Task: estimate the PBEsol on HSE06 geometries result for a Si dangling bond (backed by three Si, a centre of the Pb family) (charge 0; spin moment 1 μB; 0.9 Å into the Si from the interface; nearest its centre are Si at 0.0 Å, Si at 2.3 Å and Si at 2.3 Å) in a stack of SiO2 on Si(001) under 1.5% biaxial tension (remark: atoms' shifts narrowly missed their lab check; one small model of the interface).
Answer: initial-state Si 2p binding-energy shift caused by the defect (one atom 0.0 Å from the defect's centre) 0.13 eV, initial-state Si 2p binding-energy shift caused by the defect (mean over 2 atoms 2.3 Å from the defect's centre) 0.03 eV, initial-state Si 2p binding-energy shift caused by the defect (one atom 2.4 Å from the defect's centre) 0.01 eV, initial-state O 1s binding-energy shift caused by the defect (one atom 3.1 Å from the defect's centre) -0.01 eV, initial-state O 1s binding-energy shift caused by the defect (one atom 3.5 Å from the defect's centre) 0.01 eV and initial-state Si 2p binding-energy shift caused by the defect (one atom 3.7 Å from the defect's centre) -0.01 eV

Q: What does PBEsol on HSE06 geometries give for an O vacancy with added Cl (charge +1; 0.6 Å into the amorphous InGaZnO4 from the interface; nearest its centre are Cl at 0.0 Å, Si at 2.1 Å and Ga at 2.6 Å) in a stack of all-amorphous SiO2-on-InGaZnO4 stack (remark: atoms' shifts narrowly missed their lab check; one small model of the interface; includes a wider rearrangement of the stack)?
A: The initial-state Si 2p binding-energy shift caused by the defect (one atom 2.1 Å from the defect's centre) is 0.70 eV, the initial-state Ga 2p binding-energy shift caused by the defect (one atom 2.6 Å from the defect's centre) is 0.16 eV, the initial-state O 1s binding-energy shift caused by the defect (one atom 2.9 Å from the defect's centre, the lower in value of 2 sorts there) is 0.35 eV, the initial-state O 1s binding-energy shift caused by the defect (mean over 2 atoms 2.9 Å from the defect's centre, the higher in value of 2 sorts there) is 0.48 eV, the initial-state In 3d binding-energy shift caused by the defect (one atom 2.9 Å from the defect's centre) is 0.41 eV and the initial-state O 1s binding-energy shift caused by the defect (mean over 2 atoms 3.0 Å from the defect's centre) is 0.35 eV.

Q: What does PBEsol on HSE06 geometries give for interstitial H (charge +1; 2.4 Å into the amorphous SiO2 from the interface at the N face (000-1) of GaN; nearest its centre are H at 0.0 Å, O at 1.0 Å and O at 1.4 Å) in a stack of SiO2/GaN (polar faces) (remark: atoms' shifts narrowly missed their lab check; one small model of the interface)?
A: The initial-state Si 2p binding-energy shift caused by the defect (one atom 2.6 Å from the defect's centre) is 0.77 eV, the initial-state Si 2p binding-energy shift caused by the defect (one atom 2.7 Å from the defect's centre) is 0.75 eV, the initial-state O 1s binding-energy shift caused by the defect (one atom 3.1 Å from the defect's centre) is 0.65 eV, the initial-state O 1s binding-energy shift caused by the defect (one atom 3.4 Å from the defect's centre, the lower in value of 2 sorts there) is 0.58 eV, the initial-state O 1s binding-energy shift caused by the defect (one atom 3.4 Å from the defect's centre, the higher in value of 2 sorts there) is 0.73 eV and the initial-state N 1s binding-energy shift caused by the defect (one atom 3.4 Å from the defect's centre) is 0.55 eV.

Task: estimate the PBEsol on HSE06 geometries result for an O vacancy (charge 0; 0.7 Å into the amorphous SiO2 from the interface; nearest its centre are O at 2.1 Å, O at 2.5 Å and Hf at 2.5 Å) in a stack of Hf0.5Zr0.5O2 (orthorhombic, (100) orientation) on SiO2 (amorphous) (remark: atoms' shifts narrowly missed their lab check; one small model of the interface; the alloy is an ordered stand-in; atoms move off their sites).
Answer: initial-state Si 2p binding-energy shift caused by the defect (one atom 3.0 Å from the defect's centre) 0.27 eV, initial-state O 1s binding-energy shift caused by the defect (one atom 3.1 Å from the defect's centre) 0.13 eV, initial-state Si 2p binding-energy shift caused by the defect (one atom 3.1 Å from the defect's centre) -0.15 eV, initial-state O 1s binding-energy shift caused by the defect (one atom 3.2 Å from the defect's centre) 0.10 eV, initial-state O 1s binding-energy shift caused by the defect (mean over 2 atoms 3.3 Å from the defect's centre) -0.03 eV and initial-state Si 2p binding-energy shift caused by the defect (one atom 3.3 Å from the defect's centre) -0.31 eV